{"formula": "trigonal Ba6PtNi", "sg": "#163", "case": "(10-10) facet, 13.2 Å film", "xc": "hybrid DFT (HSE06)", "WF [eV]": 2.28}
{"formula": "Ta4WSe10", "case": "Sb_Ta (site 4 of 4) in a sheet, 1 in 8", "xc": "HISS", "WF [eV]": 5.61}
{"formula": "tetragonal ZrPd2Cu", "sg": "#139", "case": "(100) facet, 5.9 Å film", "xc": "hybrid DFT (HSE06)", "WF [eV]": 4.07}
{"formula": "Pt5NiCu6", "sg": "Immm", "case": "(001) surface, 5.7 Å film", "xc": "PBEsol+SOC", "WF [eV]": 5.30}
{"formula": "Mn2Fe3Al3", "sg": "Immm", "case": "(010) surface, 9.9 Å film", "xc": "DFT (PBEsol)", "remark": "doubtful", "WF [eV]": 4.95}
{"formula": "Zr2Ti4MoN7", "sg": "C2/m", "case": "(001) surface, 13.5 Å film", "xc": "DFT (r2SCAN)", "WF [eV]": 2.19}
{"formula": "trigonal WMoC", "sg": "#164", "case": "(10-10) facet, 7.9 Å film", "xc": "DFT (r2SCAN)", "WF [eV]": 3.83}
{"formula": "Sr4RhAg2", "case": "thin film exposing the (110) face, about 13 Å thick (on the ordered crystal's own axes)", "xc": "OFR2", "WF [eV]": 2.61}
{"formula": "CrIr4", "case": "(110) film, about 8 Å thick ({210} on the underlying cubic axes), with Co for the outermost Ir", "xc": "DFT (LDA)", "WF [eV]": 5.05}
{"formula": "tetragonal TiCoGe2", "sg": "#129", "case": "(100) facet, 3.7 Å film", "xc": "optPBE-vdW", "WF [eV]": 4.63}
{"formula": "BaPdGe3", "case": "(100) film, about 9 Å thick", "xc": "vdW-DF3-opt2", "WF [eV]": 3.94}
{"formula": "rhombohedral ZrTiC2", "sg": "#166", "case": "(11-20) facet, 8.0 Å film", "xc": "DFT (r2SCAN)", "WF [eV]": 3.69}
{"formula": "tetragonal La5Ag4Cu", "sg": "#123", "case": "(110) facet, 5.2 Å film", "xc": "DFT (PBEsol)", "WF [eV]": 2.75}
{"formula": "orthorhombic Sn3CuO4", "sg": "#38", "case": "two-dimensional structure, 1 layer", "xc": "r2SCAN+SOC", "remark": "doubtful", "WF [eV]": 4.73}
{"formula": "tetragonal Nb3W4Mo", "sg": "#99", "case": "(110) facet, 9.0 Å film", "xc": "DFT (PBEsol)", "WF [eV]": 4.68}
{"formula": "Sc4Ru3Si", "case": "thin film exposing the (110) face, about 9 Å thick (on the ordered crystal's own axes), with Ni for the outermost Ru", "xc": "HSE03", "WF [eV]": 3.87}
{"formula": "Ge4SSe2Te", "case": "Br_Se (site 1 of 2) in a sheet, 1 in 8", "xc": "DFT (PBEsol)", "remark": "doubtful", "WF [eV]": 4.17}
{"formula": "MgZrZn2", "case": "thin film exposing the (110) face, about 12 Å thick, with Li for the outermost Mg", "xc": "hybrid DFT (HSE06)", "WF [eV]": 4.22}
{"formula": "Fr2WBr6", "case": "thin film exposing the (111) face, about 12 Å thick (on the ordered crystal's own axes)", "xc": "DFT (r2SCAN)", "WF [eV]": 3.99}
{"formula": "Mg2NiGa3", "case": "(010) film, about 8 Å thick (on the ordered crystal's own axes), with Cd for the outermost Mg", "xc": "DFT (LDA)", "WF [eV]": 4.29}
{"formula": "ZrS2", "case": "(001) film, about 13 Å thick, with Te for the outermost S", "xc": "DFT (r2SCAN)", "WF [eV]": 5.17}
{"formula": "tetragonal CoPtPdNi", "sg": "#119", "case": "(100) facet, 7.5 Å film", "xc": "SOGGA", "WF [eV]": 5.08}
{"formula": "tetragonal RuCo2Ni2Al5", "sg": "#99", "case": "(110) facet, 8.2 Å film", "xc": "DFT (PBEsol)", "WF [eV]": 4.89}
{"formula": "cubic AuSnBi", "sg": "#216", "case": "(110) facet, 12.1 Å film", "xc": "hybrid DFT (HSE06)", "WF [eV]": 4.23}
{"formula": "cubic Al12Si", "sg": "#204", "case": "(001) facet, 3.8 Å film", "xc": "DFT (r2SCAN)", "WF [eV]": 3.99}
{"formula": "V2CuGa", "sg": "P21/m", "case": "(001) surface, 8.3 Å film", "xc": "r2SCAN+SOC", "WF [eV]": 5.12}
{"formula": "PdTeI2", "case": "S_I (2-fold site) in a sheet, 12.5% S", "xc": "DFT (PBEsol)", "remark": "doubtful", "WF [eV]": 5.71}
{"formula": "CdZn2Se3", "case": "neutral V_Zn in a sheet, 36-atom cell", "xc": "DFT (PBEsol)", "WF [eV]": 6.04}
{"formula": "cubic ScAgZn2", "sg": "#216", "case": "(110) facet, 6.8 Å film", "xc": "DFT (r2SCAN)", "WF [eV]": 4.03}
{"formula": "RhPt8Al2", "sg": "C2/m", "case": "(001) surface, 5.9 Å film", "xc": "DFT (PBEsol)", "WF [eV]": 4.87}
{"formula": "YbPdPb", "sg": "P-62m", "case": "(10-10) surface, 13.5 Å film", "xc": "DFT (r2SCAN)", "WF [eV]": 3.37}
{"formula": "tetragonal Mg4YPt2", "sg": "#136", "case": "(001) facet, 4.4 Å film", "xc": "hybrid DFT (HSE06)", "WF [eV]": 3.56}